With RPBE on rescaled PBEsol geometries, we obtain for the step along [1-11] on the (110) surface of NiAl (Pm-3m) (unreconstructed, one layer high, from the vicinal (3 2 -1) surface with terraces 5.8 Å wide) (remark: such dipoles came out smaller than the few measured ones) a step dipole moment per period (positive if it lowers the work function) of 0.159 D.